Calculated properties

Within r²SCAN+rVV10, La,Ga-codoped m-Hf0.5Zr0.5O2 (P21/c), 3.12% La and 3.12% Ga per cation site, compensating V_O on 1.56% of O sites (relaxed lattice parameters and positions (zero stress), one Hf15Zr15LaGaO63 SQS, no configurational averaging) is found to have a mean Born dynamical charge of La of 4.32 e, a mean Born dynamical charge of Hf of 5.16 e, a mean Born dynamical charge of Zr of 5.22 e, a mean Born dynamical charge of Ga of 3.68 e and a mean Born dynamical charge of O of -2.60 e.